| Compound | Space group | Case | Functional | Result |
|---|---|---|---|---|
| CaYIn4 | Pmmm | - | r²SCAN | resistivity × MFP, worst axis 21.1 ×10⁻¹⁶ Ω m² |
| La₂AuIn₇ | P4mm | - | r²SCAN | intraband plasma frequency 2.87 eV; root mean square (RMS) electron velocity on the Fermi surface 5.43 ×10⁵ m/s; figure of merit ρ0λ 35.8 ×10⁻¹⁶ Ω m²; minimum plasma frequency 1.79 eV; maximum plasma energy ħω_p 3.27 eV; figure of merit ρλ along the optimal transport axis 28.6 ×10⁻¹⁶ Ω m² |
| K3AlAs2 | P-1 | - | r2SCAN+rVV10 | B/G 2.05; longitudinal elastic wave velocity (vl) 3.51 km s⁻¹; shear-wave speed cs 1.91 km s⁻¹; mean sound speed 2.13 km s⁻¹; θ_Debye 202 K; κ_min 0.41 W/m-K |
| Ca₂Rh₃P₂ | C2/m | - | r²SCAN | mean Bader basin volume V_Bader of Ca 13.2 Å^3; mean Bader basin volume V_Bader of Rh 20.0 Å^3; mean Bader basin volume V_Bader of P 18.0 Å^3 |
| RbSmP₄O₁₂ | C2/c | - | r²SCAN | B/G 1.17; longitudinal elastic wave velocity (vl) 4.52 km s⁻¹; shear-wave speed cs 2.85 km s⁻¹; mean sound speed 3.14 km s⁻¹; θ_Debye 390 K; κ_min 0.99 W/m-K |
| Co2Rh3Pt4 | C2/m | - | r²SCAN | single-crystal elastic constant C46 15.9 GPa |
| Ba₂MgPt₂ | Immm | - | r²SCAN | resistivity × MFP, worst axis 22.2 ×10⁻¹⁶ Ω m² |
| ordered SnAs₀.₅P₀.₅ | R3m | - | r2SCAN+rVV10 shifted to the HSE06 gap | real part of the refractive index at 589 nm with the electric field perpendicular to c 4.12; index of refraction along c at a wavelength of 589 nm 3.73 |
| CsTlZnF₆ | Imma | - | r²SCAN | electron effective mass along [010] 0.67 mₑ; a-axis electron effective mass 0.71 mₑ; electron effective mass me* along the c direction 0.82 mₑ |
| LaY₄Au₅ | P4/mmm | - | r²SCAN | volume 23.7 A^3/atom |
| C₆H₁₂N₂O₂S | P-1 | - | r2SCAN+rVV10 | 2p-projected electron count per N site in the occupied bands 3.7; barycentre of the filled part of the N 2p band referenced to the valence band edge Ev -5.69 eV; 3p-projected electron count per S site in the occupied bands 4.4; barycentre of the filled part of the S 3p band referenced to the valence band edge Ev -1.09 eV |
| VFeIrGa | F-43m | - | r²SCAN | mean Bader basin volume V_Bader of V 9.4 Å^3; mean Bader basin volume V_Bader of Fe 11.8 Å^3; mean Bader basin volume V_Bader of Ir 20.0 Å^3; mean Bader basin volume V_Bader of Ga 11.5 Å^3 |
| Hf₂TiAu | P4/mmm | - | r²SCAN | density of electronic states at εF 0.87 per eV per atom |
| BaMnCl4 | I41/amd | - | r2SCAN+U+rVV10 | formation energy -2.22 eV per atom |
| C₅H₃CoN₈NaO₂ | C2/c | - | r2SCAN+rVV10 | in-plane electron mass 25 mₑ; n-type DOS effective mass 11 mₑ; electron effective density of states (Nc) at 300 K 9.3e+20 per cm³; energy of the next same-spin conduction band above the lowest conduction band 0.00 eV; effective mass (holes) 15 mₑ; in-plane mh* 9.8 mₑ |
| K2LiAsBr6 | R-3 | - | r2SCAN+rVV10 | As–Br nearest-neighbor distance 2.64 angstrom; Li–Br nearest-neighbor distance 2.71 angstrom; K–Br nearest-neighbor distance 3.26 angstrom |
| ZrPd₄Zn₂In | P4/mmm | - | r²SCAN | L* 71; CIELAB a* (+ red, − green) -2; CIELAB b* -7; chroma C* 7 |
| NaIn₂PuI₆ | R3 | - | r2SCAN+rVV10 shifted to the HSE06 gap | real part of the refractive index at 589 nm with the electric field perpendicular to c 2.22; index of refraction along c at a wavelength of 589 nm 2.15 |
| ordered LaSb₀.₅As₀.₂₅P₀.₂₅ | P2/m | - | r2SCAN+rVV10 | volume-normalised absorption cross-section of a small spherical particle in water over 400–700 nm 11 μm²/μm³; volume-normalised absorption cross-section of a small spherical particle in water over 700–1350 nm 5.2 μm²/μm³ |
| FeRuPt₆ | C2/m | - | r²SCAN | N(EF) including spin-orbit coupling 0.88 per eV per atom; atomization energy per atom with SOC 5.30 eV per atom |
| NiZn₂Al | Pmmn | - | r²SCAN | mean Bader basin volume V_Bader of Ni 15.5 Å^3; mean Bader basin volume V_Bader of Zn 13.8 Å^3; mean Bader basin volume V_Bader of Al 8.1 Å^3 |
| Cs2SiP2 | Ibam | - | r2SCAN+rVV10 shifted to the HSE06 gap | computed absorption edge offset above Eg 0.36 eV; photon energy hν at the 10 per micron onset of direct absorption 2.95 eV; direct absorption coefficient at 589 nm 0.00 per μm; maximum theoretical PV efficiency for a 0.5-micrometer-thick absorber (direct absorption only) 11.4 % |
| Mg₇In₅ | C2/m | - | r²SCAN | L* 95; CIELAB a* (+ red, − green) 0.00; CIELAB b* 0.00; chroma C* 0.00 |
| RbK3Pa2Se6 | C2/m | - | HSE06 | computed minimum vertical gap between the valence and conduction bands 2.21 eV |
| Ag₂Au₃S₃ | C2 | - | r2SCAN+rVV10 | shear modulus 10.1 GPa; modulus of elasticity 28.1 GPa; lateral contraction ratio ν 0.39; ρ_calc 8.55 g/cm3; hydrostatic bulk modulus 35.1 GPa; elastic anisotropy (universal index) 5.1 |
| Pd₈SbAs₂ | C2/m | Sb-121 Moessbauer spectrometry | r²SCAN | Sb Mössbauer isomer shift with respect to InSb 1.61 mm/s; Sb quadrupole interaction eQV_zz 4.47 mm/s; zz component of the Sb electric-field-gradient tensor in its principal axis system -10.2 ×10²¹ V/m²; asymmetry parameter of the electric field gradient at Sb 0.74 |
| Ti₂FeCo | P4/mmm | - | r²SCAN | reflectance at 450 nm 51 %; reflectance at 550 nm 51 %; reflectance at 633 nm 54 %; reflectance at 650 nm 54 % |
| Y₇SbS₅ | Cmcm | - | r²SCAN | intraband plasma frequency 2.39 eV; root mean square (RMS) electron velocity on the Fermi surface 2.93 ×10⁵ m/s; figure of merit ρ0λ 27.7 ×10⁻¹⁶ Ω m²; minimum plasma frequency 1.89 eV; maximum plasma energy ħω_p 2.75 eV; figure of merit ρλ along the optimal transport axis 22.5 ×10⁻¹⁶ Ω m² |
| TlMnF₄ | C2/c | - | r2SCAN+U | E_VBM − E_VBM(opposite spin) 0.77 eV; E_CBM(opposite spin) − E_CBM 1.89 eV |
| AuClF₂ | Pnna | - | r2SCAN+rVV10 | Au–F nearest-neighbor distance 1.93 angstrom; Au–Cl nearest-neighbor distance 2.29 angstrom |
| Zr3GeTe3 | I4132 | - | r2SCAN+rVV10 | mean Bader effective charge QB of Zr 1.62 e; mean Bader effective charge QB of Ge -1.84 e; mean Bader effective charge QB of Te -1.00 e |
| Ca₈Sb₅Br | I-4 | - | r2SCAN+rVV10 | formation energy -1.36 eV per atom |